## niobium oxide NbO2 (C2/m)
revTPSS results
remark: doubtful: it includes the strain energy of another functional's geometry
E − E(I41/a): 34.24 meV atom⁻¹